Calculated properties

formula; symmetry; method; result
Zn₆Ba₅; Cmmm; r²SCAN; "electrons per atom (filled shells, Ba 5p) 6.0; band centre from the Fermi level (filled shells, Ba 5p) -14.30 eV; electrons per atom (filled shells, Zn 3d) 10; band centre from the Fermi level (filled shells, Zn 3d) -7.24 eV"
MoYN₃; Ama2; r²SCAN; "electron density of states mass 1.6 m_e; effective density of conduction states at 300 K 4.9e+19 per cm³; distance to the next conduction band 0.93 eV; hole mass 1.0 m_e; hole density of states mass 3.2 m_e; effective density of valence states at 300 K 1.4e+20 per cm³"